First-principles data

clean TiN(100) surface, reaction SiMe2(nOct)(NMe2) → C12H28NSi* + H* (by C-H scission, with the H going to the surface's N; SiMe2(nOct)(NMe2) = (dimethylamino)dimethyl(octyl)silane), lateral cell area: 1.78 nm²
functional: r2SCAN+rVV10
length of the new H-N bond in the product: 1.04 Å